First-principles data

| Compound | Symmetry | Functional | Result |
|---|---|---|---|
| ordered CdTe0.8S0.2 | R3m, no. 160 | r²SCAN+rVV10 | mean atomic volume 32.6 Å3/atom |
| Th2ZrO6 | C2/c, no. 15 | DFT (r2SCAN) | density 8.77 g/cm3; decomposition energy (negative if stable) 79 meV atom⁻¹; E_coh 7.81 eV per atom |
| KWO3F | P21/m, no. 11 | DFT (r2SCAN) | mean atomic volume 16.0 Å3/atom |
| Cs16Li16Co7BO32 | P1, no. 1 | r²SCAN+U | calculated energy gap 1.29 eV |